Computed values

monoclinic tin silicide (Sn$_3$Si$_2$) (Cm, monoclinic), neutral vacant Si site (site 2 of 4), 30-atom cell by HSE06 → electronic density of states near the Fermi level (within about 0.4 eV) 0.204 states/eV per atom
Ti3Fe3AsP2 (P-62m) by MACE-MPA-0 (machine-learned potential) → elastic stiffness constant C$_{44}$ 90.17 GPa, max. Γ phonon freq. (computed cell) 377.4 cm-1, TiFeP–TiFeAs mixing energy (P-62m endmembers as reference) 8.102 meV atom⁻¹, isotropic Poisson ratio (VRH) 0.301, longitudinal acoustic velocity (polycrystalline average) 6.867 km s⁻¹, polycrystalline shear wave velocity 3.667 km s⁻¹
tetragonal Ta-Nb-Co compound Ta$_3$NbCo$_8$ (P-4m2, tetragonal), neutral Nb on the Ta site (next to 12 Co and 4 Ta), 24-atom cell, from the pure elements by PET-OMat-S (machine-learned potential) → formation energy E$_f$ 0.21 eV
tetragonal lanthanum cobalt boride (LaCo$_4$B$_4$) (P4$_2$/n, tetragonal), (001) surface, 5.6 Å film by HISS → computed band-gap energy 0.00 eV
tetragonal SrH$_4$N$_2$(001) (I4$_1$/amd, tetragonal), 8.2 Å film by PBEsol → surface energy per unit area 0.37 J/m²
trigonal WMoSTe$_3$ (P3m1, trigonal), Sb-for-S substitution (next to 3 Mo), 1 in 6 by r²SCAN+rVV10 → a 3.465 Å, c 27.63 Å, average nearest-neighbor distance at the 3-coordinate dopant site 2.772 Å, change in average atomic volume 1.446 %
monoclinic Fe-Ir compound FeIr$_2$(100) (C2/m, monoclinic), 14.0 Å film by HSE12s (remark: not the ground state) → electronic density of states near the Fermi level (within about 0.2 eV) 0.498 states/eV per atom, spin polarization near E$_F$ -13.86 %, maximum local spin moment 3.725 μB
sodium lithium cobalt hydride (Na$_2$LiCoH$_6$), (110)-oriented slab, about 7 Å thick, with F for the outermost H by r²SCAN → computed band-gap energy 1.89 eV
InGaMgO4 (R3m), neutral In-on-Ga antisite, 28-atom cell, from the pure elements by PET-OMat-S (machine-learned potential) → formation energy E$_f$ 1.27 eV
Ag2Cr2SiS6 (C2/m), (010) surface, 5.1 Å film by WC (remark: not the ground state; doubtful: it includes the strain energy of another functional's geometry) → surface energy per unit area 0.84 J/m²
yttrium nickel germanide (YNi$_2$Ge), (10-10)-oriented slab, about 10 Å thick (on the ordered crystal's own axes), with Co for the outermost Ni by HSE06 → electronic density of states near the Fermi level (within about 0.2 eV) 0.373 states/eV per atom, spin polarization near E$_F$ -6.80 %, maximum local spin moment 1.913 μB
monoclinic Cd$_6$SSe$_3$Te$_2$ (Pm, monoclinic), Sb-for-Te substitution (site 1 of 2), 1 in 8 by r²SCAN → a 7.596 Å, b-axis length 4.396 Å, c 10.86 Å, average nearest-neighbor distance at the 4-coordinate dopant site 2.746 Å, change in average atomic volume -0.142 %